Computed values

## ScFeC2 [Amm2], -0.8% biaxial strain in the (001) plane
DFT (PBEsol) results
orbital magnetic moment of the most magnetic element: 0.022 μB
ΔE vs. the undeformed cell: 1.215 meV/atom
⟨σ_∥⟩ (tension positive): -2.324 GPa

## Nb2MnFeIr2Al2 [P-4m2]
DFT (PBEsol) results
elastic tensor component C44: 115.2 GPa
ν_H: 0.317
longitudinal sound velocity v_l (polycrystalline): 5.787 km/s
aggregate shear-wave velocity V_S: 2.997 km/s
θ_D from elastic constants: 415.3 K